DFT results

crystal, case, measured, theory, directional harmonic mean hole mass ⟨1/mh*⟩⁻¹ [m₀], E(ε) − E(0) [meV/atom], mean biaxial stress (tension positive) [GPa]
sphalerite-type CdTe, "biaxially strained by -1.5% in the (110) plane, cell otherwise fixed", unstrained CdTe (F-43m): hole mass 0.72 m_e, AM05+SOC, 0.107, 4.604, -1.409